Calculated properties

Crystal, Space group, Method, Remark, Result
W₄C₃, "R3̄m, rhombohedral", vdW-DF-cx, -, V/N 11.3 Å³/atom
PtZn₈, "I4/mmm, tetragonal", PBEsol, without LO-TO splitting, highest optical phonon frequency at Γ 192 cm⁻¹